According to HSE06+D3, Sb2SSeTe [P21/m] has a volume of 29 Å3/atom.

At the DFT (PBEsol) level, MgBaN4 [C2] shows a volume of 15 Å3/atom.

At the MACE-MPA-0 (machine-learned potential) level, IrCoY7Te2 [Cm] shows a volume of 27 Å3/atom.

At the N12 level, SnZnHg2S4 [P-42m] shows a volume of 26 Å3/atom.

At the DFT (PBEsol) level, Cu8Ir [I4/mmm] shows a volume of 12 Å3/atom.

At the DFT-LDA level, Ag3RhSc4 [P4/mmm] shows a volume of 18 Å3/atom.

At the DFT (r2SCAN) level, ZnCdSiGeAs4 [I-4] shows a volume of 23 Å3/atom.

According to PET-OMat-S (machine-learned potential), Au3Hf2 [I4/mmm] has a volume of 19 Å3/atom.

At the r2SCAN+SOC level, LaScZn2 [P4/mmm] shows a volume of 22 Å3/atom.

At the hybrid DFT (HSE06) level, SnPd3La [Imma] shows a volume of 21 Å3/atom.

At the DFT (PBEsol) level, CoVTa [P4/nbm] shows a volume of 14 Å3/atom.

According to PET-MAD-S 1.6 (machine-learned potential), In2Pd2ZnAu [Cm] has a volume of 17 Å3/atom.